Computed values

In3SbSe6 [P21/m, #11] by r2SCAN+rVV10 -> Se 4p electron count per atom (filled states) 4.5, occupied Se 4p band centre relative to the VBM -2.49 eV